Simulation summary

| Formula | Symmetry | Method | Remark | Energy of mixing from HfN and NbN in the Fm-3m structure [meV/atom] |
|---|---|---|---|---|
| HfNb3N4 | Pm-3m | LAK | doubtful: it includes the strain energy of another functional's geometry | -20.17 |